compound, case, functional, (+/−) thermodynamic transition level above the valence band edge [eV], (+/−) thermodynamic transition level below the conduction band edge [eV]
Ge, defect pair of a Si substitutional and H at an interstitial site (Si_{Ge}–H_{i}), HSE06, 0.29, 0.46